CuAg2In [I4/mmm] by RPA@r²SCAN -> formation energy -0.02 eV/atom
orthorhombic O<sub>2</sub>SnSr [Pmmn] by MACE-MPA-0 (machine-learned potential) -> formation energy -2.13 eV/atom